DFT results

Si (silicon), Ga–C complex (Ga_Si–C_i), defect charge 0, point group C2v / r2SCAN / average C–Si bond length (2 bonds of the defect C, 64-site supercell, single k-point): 1.814 Å / net integrated spin magnetization: 1 Bohr magnetons